Formula, Symmetry, System, Theory, Remark, Result
amorphous In-Zn oxide (In:Zn = 1:5), -, "Zn atom (with a share of the trapped electrons; neighbours O at 1.95, 1.99 and 2.02 Å; nearest metal Zn at 2.44 Å; 3.89 Å from the defect) at an O vacancy holding one H (charge -1; as H on metal; the missing O was bonded to 4 Zn; nearest metals Zn at 1.8 Å, Zn at 1.9 Å, Zn at 2.1 Å, Zn at 2.7 Å and Zn at 3.1 Å)", r2SCAN meta-GGA, "not checked against measurements; a learned potential made the glass; it may ionize in a larger cell; metals trap two of the electrons, and in HSE06 such forms are almost never as stable as charge +1; without the cell's charged background, about 0.2 eV higher per unit of positive charge; with the core hole its sign may differ", initial-state Zn 1s binding-energy shift (relative to its element's mean in the defect-free film) 0.58 eV; initial-state Zn 1s binding-energy shift (relative to the same atom without the defect) 0.40 eV
gallium arsenide (GaAs), F-43m, "under a constant hydrostatic pressure of 8 GPa, in shear on (111) along [11-2], other stresses relaxed, stress and strain counted from the hydrostatic state", r2SCAN meta-GGA, -, strain normal to the plane (at 1.4% shear strain) 0.0 %; strain normal to the plane (at 3.5% shear strain) 0.0 %; strain normal to the plane (at 7% shear strain) 0.1 %; strain normal to the plane (at 10.5% shear strain) 0.1 %; strain normal to the plane (at 14% shear strain) 0.1 %; strain normal to the plane (at 17.5% shear strain) 0.0 %
vacuum-separated Hf0.5Zr0.5O2 (100) slab containing 8 cation planes and constructed from the tetragonal structure (space group P42/nmc), -, "indexed on a 3.6 × 3.6 × 5.2 Å cell, Hf and Zr in alternate planes, with 3 H2O taken up on each face per 37 Å² cell", LDA on r²SCAN+rVV10 geometries, not checked against measurements, energy of the crystal that it was cut from relative to the bulk monoclinic (P21/c) phase 84.5 meV per cation
α-alumina, R-3c, "N in an interstitial position, charge +1, spin 1, about C1 symmetry, nucleus: Al with 6 O at 1.79 to 1.99 Å, 2.4 Å from the atom with the most spin", HSE06 hybrid DFT, "a lower, rearranged state exists; the ground state is unsure; the isotropic part lacks core polarization", isotropic ²⁷Al hyperfine coupling a 11.0 MHz; axial ²⁷Al hyperfine coupling b (A∥ = a + 2b) 2.11 MHz
surface dissociation step AlClI2* + * → AlI2* + Cl* on Al/Ir-terminated IrAl(110), -, -, optB88-vdW//rev-vdW-DF2, this method puts whole depositions too far uphill, reaction energy (each species adsorbed separately) 0.80 eV
gaseous AlF3(thf), -, name: trifluoro(tetrahydrofuran)aluminium, binary-encounter-Bethe (BEB) theory on Hartree-Fock orbitals with an ωB97M-V threshold, not checked against measurements, peak total electron-impact ionization cross section 14.8 Å²; electron energy at the peak of the ionization cross section 96 eV
dissociation of gaseous B(SH) into B and SH, -, -, PBE0-D3(BJ)//ωB97X-D3(BJ), not checked against measurements, bond dissociation energy at 0 K 4.11 eV
a-SiO2 with an OH site density of 4.1 sites/nm², -, "reaction O-[C3H9Si]* + Ir(acac)3 → O-Ir(acac)2* + [C3H9Si]acac (Ir(acac)3 = tris(acetylacetonato)iridium) at a full inhibitor layer of (dimethylamino)trimethylsilane (bound by SiMe3(NMe2) + H* → SiC3H9* + C2H7N; 2.8 per nm²), less one molecule per cell,, 1.45 nm² cell, gas at 10 Pa", transition-state theory on rev-vdW-DF2//r²SCAN+rVV10, not checked against measurements; a higher saddle may lie on the way; one patch of a glass that a learned potential made; the slab has a lower form; with estimated vibrations, "log10 of the net rate per site in s⁻¹, ignoring competing reactions (150 °C) -37.3; log10 of the net rate per site in s⁻¹, ignoring competing reactions (250 °C) -31.0; log10 of the net rate per site in s⁻¹, ignoring competing reactions (350 °C) -26.8"
reaction Ta((CH3)3CN)(N(CH3)2)3* → Ta(CH3C(CH2)(CH3)N)(N(CH3)2)3* + H* on Si-terminated TaSi2(10-12), -, -, harmonic transition-state theory on rev-vdW-DF2, this method missed its lab check on barriers, "log10 of the forward rate constant in s⁻¹ (200 °C) -1.6; log10 of the forward rate constant in s⁻¹ (300 °C) 0.7; log10 of the forward rate constant in s⁻¹ (400 °C) 2.4; log10 of the backward rate constant in s⁻¹ (300 °C, per site at unit coverages) -2.1; log10 of the reaction probability per collision from the gas (300 °C) -2.4"
clean W(110), -, "reaction SiH2(NEt2)2 → SiH(NEt2)2* + H* (SiH2(NEt2)2 = bis(diethylamino)silane) at a full inhibitor layer of (dimethylamino)trimethylsilane (bound by SiMe3(NMe2) → SiC5H14N* + ½ H2; 2.0 per nm²), less one molecule per cell,, 1.48 nm² cell, gas at 10 Pa", transition-state theory on optB88-vdW//r²SCAN+rVV10, not checked against measurements; with estimated vibrations, Arrhenius activation energy of the reaction from the adsorbed state (250 °C) 0.04 eV; log10 of the rate constant of the reaction from the adsorbed state in s⁻¹ (250 °C) 12.6; log10 of the reverse rate constant in s⁻¹ (250 °C) 11.1; log10 of the reaction probability per collision (250 °C) 0.0
(001)-oriented silicon with a chemisorbed chlorine adlayer (2×1 reconstruction), -, "reaction GeCl2(g) + Cl* → GeCl3* (insertion in a surface bond) at a surface Si atom, 2.36 nm² cell", transition-state theory on r²SCAN+rVV10, not checked against measurements, "log10 of the rate of crossing the barrier in s⁻¹ (from the gas at 1 Torr, per free site, 400 °C) -3.3; log10 of the rate of crossing the barrier in s⁻¹ (from the gas at 1 Torr, per free site, 600 °C) -2.2; log10 of the rate of crossing the barrier in s⁻¹ (from the gas at 1 Torr, per free site, 800 °C) -1.5; log10 of the rate of crossing the barrier in s⁻¹ (from the gas at 1 Torr, per free site, 1000 °C) -1.0; log10 of the rate constant of crossing the barrier in s⁻¹ (from the adsorbed state, 400 °C) 5.4; log10 of the rate constant of crossing the barrier in s⁻¹ (from the adsorbed state, 600 °C) 6.8"
gas-phase dissociative ionization e⁻ + RhCp(CO)(OH2) → RhCp(OH2) + CO⁺ + 2 e⁻, -, -, r²SCAN-D4//ωB97X-D3(BJ), not checked against measurements, thermochemical threshold energy at 0 K 16.31 eV